Simulation summary

Calculations on the Pt_Co defect in cubic Laves phase HfCo2 (1 in 16) with DFT-PBEsol (remark: doubtful: two programs disagree under PBEsol) yield a degree of spin polarisation around E_F of -17.27 %, a total magnetic moment per cell of 5.316 Bohr magnetons and a maximum site-projected spin moment of 0.423 Bohr magnetons.